First-principles data

## single Zr adatom on a free-standing pristine 1T-TiS₂ monolayer
RPBE on r²SCAN+rVV10 geometries results
remark: the same calculation in r2SCAN+rVV10 missed its lab check
E_b at the lowest-energy site, relative to the free atom (positive = bound): 6.16 eV
E_TS (through-sheet penetration, free atom = 0): -4.61 eV

## one Pd atom on free-standing graphene with a six-atom hole (one ring) whose 6 rim atoms are replaced by N
RPBE on r²SCAN+rVV10 geometries results
remark: the same calculation in r2SCAN+rVV10 missed its lab check
E_b at the lowest-energy site, relative to the free atom (positive = bound): 2.58 eV
energy of the lowest-energy site referenced to the adatom on the pristine sheet: -1.93 eV

## one Hf atom on free-standing monolayer InSe with one Se vacancy in the upper face
HSE06+rVV10 on r²SCAN+rVV10 geometries results
remark: the same calculation in r2SCAN+rVV10 missed its lab check; the atom pulls one of the sheet's from its place; a lower state that displaces an atom of the sheet isn't counted
E_b at the lowest-energy site, relative to the free atom (positive = bound): 5.60 eV
energy of the lowest-energy site referenced to the adatom on the pristine sheet: -1.08 eV

## single Zn adatom on suspended graphene with a six-atom vacancy formed by removing one hexagonal ring
HSE06+rVV10 on r²SCAN+rVV10 geometries results
remark: the same calculation in r2SCAN+rVV10 missed its lab check
E_b at the lowest-energy site, relative to the free atom (positive = bound): 3.75 eV
energy of the lowest-energy site referenced to the adatom on the pristine sheet: -3.60 eV

## one Cs atom on free-standing monolayer 1H-MoS2 with O in place of one S of the upper face
r²SCAN+rVV10 results
remark: this method missed its lab check
E_b at the lowest-energy site, relative to the free atom (positive = bound): 2.70 eV
E_TS (through-sheet penetration, free atom = 0): 10.85 eV
energy relative to bulk Cs at its deepest site: -1.92 eV
transition-state energy for passing through the sheet, relative to bulk Cs: 11.63 eV
energy of the lowest-energy site referenced to the adatom on the pristine sheet: -0.52 eV
transition-state energy of through-layer migration, adatom on the pristine layer as reference: 13.03 eV

## Sn single atom + V_S(top) in free-standing GaS monolayer
r²SCAN+rVV10 results
remark: this method missed its lab check
E_b at the lowest-energy site, relative to the free atom (positive = bound): 2.60 eV
E_TS (through-sheet penetration, free atom = 0): 0.31 eV
energy relative to bulk Sn at its deepest site: 0.79 eV
transition-state energy for passing through the sheet, relative to bulk Sn: 3.70 eV
energy of the lowest-energy site referenced to the adatom on the pristine sheet: -1.78 eV
transition-state energy of through-layer migration, adatom on the pristine layer as reference: 1.13 eV

## Al in Fm-3m, Cu-O pair (Cu on Al's site and interstitial O), 108-site supercell, 4.43 Å apart, sharing 1 host neighbour, O beside 4 Al
r2SCAN results
remark: not checked against measurements; may not be converged with the k-mesh
binding energy E_b (positive values indicate an attractive interaction): 0.013 eV

## one Sr atom on free-standing pristine monolayer GaS
r²SCAN+rVV10 results
remark: this method missed its lab check
E_b at the lowest-energy site, relative to the free atom (positive = bound): 1.84 eV
E_TS (through-sheet penetration, free atom = 0): 1.48 eV
energy relative to bulk Sr at its deepest site: 0.14 eV
transition-state energy for passing through the sheet, relative to bulk Sr: 3.46 eV